Calculated properties

At the optB88-vdW//rev-vdW-DF2 level, atomic H adsorbed on Al-terminated θ-CuAl2(001) precovered with 13.7 H per nm² (1.83 nm² surface supercell) (remark: the same calculation in rev-vdW-DF2 missed its lab check on clean surfaces; the surface itself rearranges; may include a further rebuilding of the surface; the clean surface's cell may differ in width) shows a change in adsorption energy from the clean surface (positive if weaker) of -0.01 eV.